Simulation summary

B2 In1 Sc6 Sn1 in No. 225 by WC (remark: doubtful: it includes the strain energy of another functional's geometry) -> mixing enthalpy with respect to Pm-3m Sc3BSn and Pm-3m Sc3BIn -6.466 meV atom⁻¹